Calculated properties

With rev-vdW-DF2, we obtain for the reaction HF* + O* → OH* + F* on Mo(110) precovered with 6.2 O per nm² (1.12 nm² cell) (remark: this method missed its lab check on clean surfaces' barriers) an activation barrier from the separately adsorbed reactants of 0.09 eV, a reverse activation barrier from the separately adsorbed products of 0.72 eV and an energy of the transition state less that on the clean surface, both relative to the gas of 0.28 eV.